Hf₄RhIn (110) surface (P4/mmm, tetragonal), 4.6 Å film by DFT-PBEsol => workfunction 4.0 eV
V₃Rh₂ (110) surface (I4/mmm, tetragonal), 8.3 Å film by DFT-PBEsol => workfunction 4.7 eV